Task: estimate the r2SCAN result for Y<sub>11</sub>Ni<sub>60</sub>C<sub>6</sub> (Im-3m, no. 229).
Answer: net magnetic moment μ 0.14 Bohr magnetons per atom

Task: estimate the r²SCANh result for Mg<sub>24</sub>PN<sub>15</sub> (R-3, no. 148).
Answer: net magnetic moment μ 0.00 Bohr magnetons per atom

Q: What does HSE06 give for AgNbO4 (P-1)?
A: The computed E<sub>gap</sub> is 1.86 eV.

Q: What does r²SCAN+rVV10 give for CsLiGa2Te2Se2 (C2/m)?
A: The volume is 30.9 Å³/atom.

Q: What does PBEsol give for the (0001) surface of La3Lu3MoSb2 (P-62m)?
A: The surface formation energy is 1.13 J/m2.

In the lab, BeTe (F-43m) shows a band gap of 2.8 eV (indirect). In the lab, BeTe (zinc blende, F-43m) shows a smallest direct gap of 4.1 eV (300 K, optical reflection).
Q: What does QSGW with the vertex give for wurtzite BeTe (P6<sub>3</sub>mc, no. 186)?
A: The bandgap E<sub>g</sub> (QSGW + vertex) is 3.41 eV and the minimum vertical gap E<sub>g</sub>,dir at the vertex-corrected QSGW level is 4.07 eV.

Q: What does r2SCAN give for BaZr<sub>12</sub>C<sub>9</sub>O<sub>6</sub> (Cmcm, no. 63)?
A: The shear modulus is 77 GPa and the elastic modulus is 196 GPa.

Q: What does HSE06 give for Ca(HSO<sub>4</sub>)<sub>2</sub> (P-1, no. 2)?
A: The computed smallest valence-to-conduction band separation at the same k-point is 7.89 eV.

Task: estimate the r2SCAN result for Yb<sub>2</sub>HfTa<sub>2</sub>C<sub>5</sub> (P2/m, no. 10).
Answer: volume 12.8 Å³/atom

Task: estimate the r²SCAN+rVV10 result for tetragonal BiOCl(001).
Answer: ionisation potential from a semi-local functional 7.78 eV and depth of the conduction band minimum below the vacuum level in semilocal DFT 4.80 eV

Q: What does HSE06 without dispersion (on r²SCAN+rVV10's structures) give for TlO(OH) (Cmc2<sub>1</sub>, no. 36) (scheme: MBD-FI, parts: layers)?
A: The exfoliation energy (HSE06, no vdW correction) is 31.6 meV/Å².

Q: What does r2SCAN give for AgCu<sub>2</sub>TaTe<sub>2</sub>S<sub>2</sub> (Cmm2, no. 35)?
A: The formation enthalpy is -0.50 eV atom⁻¹.

Q: What does r²SCANh give for PbCd<sub>16</sub>Ge<sub>15</sub>N<sub>32</sub> (P1, no. 1)?
A: The net magnetic moment μ is 0.00 Bohr magnetons per atom.

Task: estimate the r2SCAN result for YNi<sub>2</sub>Cu<sub>3</sub> (P6/mmm, no. 191).
Answer: formation enthalpy -0.24 eV atom⁻¹

Q: What does HSE06 give for Mg<sub>2</sub>Be<sub>6</sub>Te<sub>3</sub>Se<sub>5</sub> (Pm, no. 6)?
A: The computed E<sub>gap</sub> is 3.48 eV.

Q: What does r2SCAN give for MnReO<sub>5</sub> (I-4, no. 82)?
A: The formation enthalpy is -1.79 eV atom⁻¹.

Q: What does HSE06 give for Sr<sub>2</sub>PtO<sub>4</sub> (Pbca, no. 61)?
A: The computed E<sub>gap</sub> is 2.04 eV.

Task: estimate the r2SCAN result for Ag<sub>22</sub>Cu<sub>8</sub>TiTa<sub>8</sub>MoTe<sub>40</sub> (P-4, no. 81).
Answer: net magnetic moment μ 0.00 Bohr magnetons per atom

Q: What does r2SCAN give for TiTa<sub>4</sub>N<sub>5</sub>(10-14) (R-3m, no. 166)?
A: The work function φ is 4.35 eV.

Q: What does r2SCAN give for the (110) surface of ThB4O8 (Pnma)?
A: The surface formation energy is 0.97 J/m2.

Task: estimate the r2SCAN result for CsPd<sub>2</sub>Pt<sub>4</sub>Si<sub>4</sub> (I4/mmm, no. 139).
Answer: net magnetic moment μ 0.00 Bohr magnetons per atom

Q: What does r2SCAN give for the (001) surface of CsLa4Zn2GeAsO5 (P2/m) (remark: may be polar)?
A: The surface formation energy is 0.71 J/m2.

Q: What does r2SCAN give for KSr<sub>2</sub>Ir<sub>6</sub>Ge<sub>2</sub>Si<sub>2</sub>As<sub>2</sub> (I4/mmm, no. 139)?
A: The mass density is 9.72 g cm⁻³, the cohesive energy E<sub>c</sub> is 5.40 eV atom⁻¹ and the electronic density of states at the Fermi level N(E<sub>F</sub>) is 0.272 per eV per atom.

Q: What does r2SCAN give for Ba<sub>2</sub>Sc<sub>8</sub>Mg<sub>7</sub>Zr<sub>16</sub>C<sub>19</sub> (R-3m, no. 166)?
A: The mass density is 4.47 g cm⁻³, the formation energy with respect to competing phases is 12 meV/atom, the cohesive energy E<sub>c</sub> is 6.19 eV atom⁻¹ and the electronic density of states at the Fermi level N(E<sub>F</sub>) is 0.39 per eV per atom.